First-principles data

niobium molybdenum boride (NbMoB₂) (Pmc2₁)
functional: SG4
energy of formation: -0.7 eV per atom

lithium lanthanum sulfide (LiLaS₂) (P3̄m1)
functional: HSE06
volume: 24 Å³ per atom

Pb₆S₃Se₂Te (P3m1)
functional: HISS
theoretical smallest direct gap: 1.685 eV
hole mass (harmonic mean over directions): 0.400 m_e

intermetallic TaRh₂Ru (P4/mmm)
functional: rSCAN
density of states within about 0.2 eV of the Fermi level: 0.742 states/eV per atom
mean Fermi velocity: 4.921 10⁵ m/s

cubic cadmium peroxide, -3.6% biaxial strain in the (110) plane, other dimensions held
functional: GGA-PBEsol
energy relative to the unstrained cell: 29.65 meV/atom
mean in-plane stress, positive in tension: -11.55 GPa

cadmium mercury zinc telluride (CdHg₂Zn₃Te₆) (Pmm2)
functional: PET-OMat-S+D3(BJ) (machine-learned potential)
lowest optical phonon at the zone centre (negative if imaginary): 18.69 cm⁻¹
mean lattice thermal conductivity at 300 K: 1.222 W/(m K)
mean lattice thermal conductivity at 300 K with a single isotope of each element: 1.236 W/(m K)

Ba3LaY3O9 (R3)
functional: r²SCAN
static permittivity: 19

Bi₃Mn₆SeS₂ (C2/m)
functional: GGA-PBEsol
bulk modulus: 67 GPa